First-principles data

ordered AuGa0.5Al1.5 in P-4m2
functional: DFT-r2SCAN
real part of the relative permittivity at 633 nm: -4.4
ε″(633 nm): 4.6

CNb2Se in P6_3/mmc
functional: DFT-r2SCAN
real part of the relative permittivity at 633 nm: -4.6
ε″(633 nm): 21

CuLuRbTe3 in Cmcm
functional: r²SCAN+rVV10
real part of the relative permittivity at 633 nm: 4.2
ε″(633 nm): 1.3

ordered MnCoNiIn0.5Ga0.5 in P-4m2
functional: DFT-r2SCAN
real part of the relative permittivity at 633 nm: -0.32
ε″(633 nm): 23

Ir3Sc2Y in P4/mmm
functional: DFT-r2SCAN
real part of the relative permittivity at 633 nm: -9.2
ε″(633 nm): 12

B6HfNb2 in P6/mmm
functional: DFT-r2SCAN
real part of the relative permittivity at 633 nm: -11
ε″(633 nm): 14

Ga2Si3Y3 in Cmcm
functional: DFT-r2SCAN
real part of the relative permittivity at 633 nm: 1.9
ε″(633 nm): 18

Ga2Ir3Ta in P4/mmm
functional: DFT-r2SCAN
real part of the relative permittivity at 633 nm: 8.0
ε″(633 nm): 22

Co4TaZn in F-43m
functional: DFT-r2SCAN
real part of the relative permittivity at 633 nm: -3.4
ε″(633 nm): 24

GaMnZn2 in I4/mmm
functional: DFT-r2SCAN
real part of the relative permittivity at 633 nm: 5.8
ε″(633 nm): 22

Ag4Al3Mg in C2/m
functional: DFT-r2SCAN
real part of the relative permittivity at 633 nm: -9.1
ε″(633 nm): 31

IrZnZr2 in Amm2
functional: DFT-r2SCAN
real part of the relative permittivity at 633 nm: -3.5
ε″(633 nm): 21

In2Mg2Sn in C2/c
functional: DFT-r2SCAN
real part of the relative permittivity at 633 nm: -22
ε″(633 nm): 15

CaGe2LaRh in C2/m
functional: DFT-r2SCAN
real part of the relative permittivity at 633 nm: 3.5
ε″(633 nm): 14

Sc2IrAu in P4/mmm
functional: DFT-r2SCAN
real part of the relative permittivity at 633 nm: -3.7
ε″(633 nm): 9.0

Ta2PdSe2S4 in C2/m
functional: r²SCAN+rVV10
real part of the relative permittivity at 633 nm: 12
ε″(633 nm): 6.3

AgBa2Cu in Pmc2_1
functional: DFT-r2SCAN
real part of the relative permittivity at 633 nm: -6.9
ε″(633 nm): 11

MnNb3 in Fm-3m
functional: DFT-r2SCAN
real part of the relative permittivity at 633 nm: -12
ε″(633 nm): 37

Ge4Ir3Sr2Zn in P-4m2
functional: DFT-r2SCAN
real part of the relative permittivity at 633 nm: -6.9
ε″(633 nm): 10

Ca2Pt3RhSb4 in P-4m2
functional: DFT-r2SCAN
real part of the relative permittivity at 633 nm: -3.8
ε″(633 nm): 10

La3Ni4 in Cmcm
functional: DFT-r2SCAN
real part of the relative permittivity at 633 nm: 0.98
ε″(633 nm): 25

LaAl4 in I4/mmm
functional: DFT-r2SCAN
real part of the relative permittivity at 633 nm: -2.9
ε″(633 nm): 26

InSnSr in P-6m2
functional: DFT-r2SCAN
real part of the relative permittivity at 633 nm: 10
ε″(633 nm): 18

Ba2IrNPt in P4/mmm
functional: r²SCAN+rVV10
real part of the relative permittivity at 633 nm: 3.1
ε″(633 nm): 13

Y6Rh5Cu in Cmmm
functional: DFT-r2SCAN
real part of the relative permittivity at 633 nm: -5.2
ε″(633 nm): 9.8

Cu2Au3 in C2/m
functional: DFT-r2SCAN
real part of the relative permittivity at 633 nm: -9.1
ε″(633 nm): 8.0

VWMo6 in P4/mmm
functional: DFT-r2SCAN
real part of the relative permittivity at 633 nm: -2.3
ε″(633 nm): 29

Sr2Ag4In5 in Fmmm
functional: DFT-r2SCAN
real part of the relative permittivity at 633 nm: -9.6
ε″(633 nm): 14

Au2SbTe in R3m
functional: DFT-r2SCAN
real part of the relative permittivity at 633 nm: -24
ε″(633 nm): 29

Au3La2Sr in P4/mmm
functional: DFT-r2SCAN
real part of the relative permittivity at 633 nm: -7.2
ε″(633 nm): 13

Cu2Pd5Y2Zn in P4/mbm
functional: DFT-r2SCAN
real part of the relative permittivity at 633 nm: -5.6
ε″(633 nm): 23

YZrAs in P4/nmm
functional: DFT-r2SCAN
real part of the relative permittivity at 633 nm: 3.0
ε″(633 nm): 12